{"compound": "Nb6MnMg", "space_group": "Pm-3", "system": "-2.4% uniaxial strain along [111]", "method": "hybrid DFT (HSE06)", "V/N [Å³ per atom]": 17.1}
{"compound": "tetragonal KNi2Se2", "space_group": "#139", "method": "PBEsol+DMFT", "largest screened d-shell local moment in the paramagnetic phase [Bohr magnetons]": 0.257, "largest instantaneous d-shell moment m_inst [Bohr magnetons]": 1.054, "mass enhancement factor": 1.734}
{"compound": "monoclinic C12H12S4", "space_group": "#12", "system": "4.5 GPa", "method": "HSE06+D3", "computed E_gap [eV]": 2.70}
{"compound": "hexagonal MnCo3", "space_group": "#187", "method": "DFT (r2SCAN)", "remark": "doubtful", "V/N [Å³ per atom]": 11.5}
{"compound": "tetragonal Y2InGa2Sb5", "space_group": "#107", "method": "DFT (PBEsol)", "computed E_gap [eV]": 0.00}
{"compound": "trigonal InGeTe3", "space_group": "#162", "system": "+1% biaxial strain parallel to (0001), zero out-of-plane strain", "method": "N12-SX", "computed E_gap [eV]": 1.01}
{"compound": "rhombohedral SrPbLa2CoTe2O12", "space_group": "#146", "system": "in the unit cell of BaSrLa2CoTe2O12", "method": "r²SCAN+rVV10", "maximum site-projected spin moment [Bohr magnetons]": 2.635}
{"compound": "monoclinic Ca2LaSbO6", "space_group": "#14", "method": "DFT (PBEsol)", "formation energy [eV per atom]": -2.74}
{"compound": "Cu3Pd3In2SnSb", "space_group": "Pm", "system": "+0.5% biaxial strain in the (001) plane", "method": "DFT (r2SCAN)", "V/N [Å³ per atom]": 18.0}
{"compound": "rhombohedral CSi7", "space_group": "#166", "method": "WC", "D(E) averaged from about 0.4 eV below to about 0.4 eV above EF [states/eV per atom]": 0.110}
{"compound": "AuCu3-type PuAl3", "method": "HSE03", "remark": "doubtful: the cells may be in different spin or electronic states, so their differences needn't come from the stated change", "D(E) averaged from about 0.4 eV below to about 0.4 eV above EF [states/eV per atom]": 0.577, "maximum site-projected spin moment [Bohr magnetons]": 5.038}
{"compound": "Zn2AuAl", "space_group": "P4/mmm", "system": "on the lattice of Ag2AuAl", "method": "DFT (PBEsol)", "computed E_gap [eV]": 0.00}
{"compound": "tetragonal NaAgTlPO4", "space_group": "#82", "method": "DFT (PBEsol)", "computed minimum direct band gap [eV]": 2.674}
{"compound": "triclinic C4H12F4O2Te2Ge2", "space_group": "#2", "system": "4.5 GPa", "method": "hybrid DFT (HSE06)", "computed minimum direct band gap [eV]": 4.250}
{"compound": "tetragonal VCoGe", "space_group": "#129", "method": "WC", "remark": "without LO-TO splitting", "highest phonon wavenumber at q = 0 (without LO–TO splitting) [cm^-1]": 361}
{"compound": "tetragonal Sc5Sb4Te", "space_group": "#87", "method": "AM05", "formation energy [eV per atom]": -1.01}
{"compound": "tetragonal GeTa2C2Sn", "space_group": "#119", "method": "DFT (PBEsol)", "formation energy [eV per atom]": 0.71}
{"compound": "trigonal CaZnTeSO8", "space_group": "#156", "method": "hybrid DFT (HSE06)", "computed E_gap [eV]": 4.24}
{"compound": "Mg2HfAl", "space_group": "P4/mmm", "system": "on the lattice of Mg2HfIn", "method": "hybrid DFT (HSE06)", "computed E_gap [eV]": 0.00}
{"compound": "LiZrIrSi", "space_group": "F-43m", "method": "DFT (PBEsol)", "lowest zone-centre optic mode frequency (negative when imaginary) [cm^-1]": 192.4, "mean high-frequency relative permittivity": 16.48, "static refractive index n(0) averaged over directions": 4.059, "Δn (ne − no)": 0.000}
{"compound": "Pd2PtNi3", "space_group": "R-3m", "system": "on the lattice of Co2PtNi3", "method": "DFT (PBEsol)", "D(E) averaged from about 0.4 eV below to about 0.4 eV above EF [states/eV per atom]": 1.460, "spin polarisation near the Fermi level [%]": -43.57, "maximum site-projected spin moment [Bohr magnetons]": 0.702}
{"compound": "Au2CdZn", "space_group": "P4/mmm", "system": "started as Cmmm", "method": "DFT (r2SCAN)", "D_calc [g/cm³]": 13.64, "mean nearest-neighbor separation [angstrom]": 2.828, "unit cell dimension a [angstrom]": 4.566, "cell parameter along the c axis [angstrom]": 3.339, "minimum Au–neighbor distance d_min [angstrom]": 2.828}
{"compound": "monoclinic Hf5TiRh8In2", "space_group": "#10", "system": "+2.4% biaxial strain parallel to (100), zero out-of-plane strain", "method": "hybrid DFT (HSE06)", "computed E_gap [eV]": 0.00}
{"compound": "trigonal V6NiP", "space_group": "#147", "method": "DFT (PBEsol)", "bulk modulus B [GPa]": 221}
{"compound": "orthorhombic MgSc3O", "space_group": "#63", "method": "SevenNet-l3i5 (machine-learned potential)", "remark": "doubtful: it relaxed to a cell whose proportions differ from the given one's by over 8%", "formation energy [eV per atom]": -1.24}
{"compound": "rhombohedral CaS2C2O6H6", "space_group": "#148", "method": "r²SCAN+D3(BJ)", "remark": "doubtful", "harmonic mean of the directional hole effective masses [m_e]": 7.144}
{"compound": "Cu2MgCl4", "space_group": "Aem2", "method": "hybrid DFT (HSE06)", "computed E_gap [eV]": 2.91}
{"compound": "trigonal AcFeO6Cl", "space_group": "#149", "method": "DFT (r2SCAN)", "magnetic moment [μB/atom]": 0.22}
{"compound": "cubic Rb2ScRuO6", "space_group": "#225", "method": "DFT (PBEsol)", "D(E) averaged from about 0.2 eV below to about 0.2 eV above EF [states/eV per atom]": 0.407, "VRH shear modulus G [GPa]": 82.71, "E_VRH [GPa]": 207.2, "elastic stiffness constant C11 [GPa]": 261.3, "elastic stiffness constant C12 [GPa]": 78.62, "elastic stiffness constant C44 [GPa]": 77.41}
{"compound": "tetragonal Ba5Sb2OSe", "space_group": "#123", "system": "in the unit cell of Ba5Bi2OSe", "method": "DFT (r2SCAN)", "strong-absorption edge at α = 10 × 10⁴ cm⁻¹ [eV]": 1.818, "spectral reflectance at 589 nm [%]": 30.04, "index of refraction n for 589 nm light": 3.190, "imaginary refractive index (589 nm)": 0.827, "index of refraction n for 193 nm light": 1.245, "imaginary refractive index (193 nm)": 1.669}
{"compound": "K2NiBr4", "space_group": "I4/mmm", "method": "hybrid DFT (HSE06)", "computed E_gap [eV]": 2.32}
{"compound": "orthorhombic TaNiGa", "space_group": "#63", "method": "SevenNet-l3i5 (machine-learned potential)", "formation energy [eV per atom]": -0.35}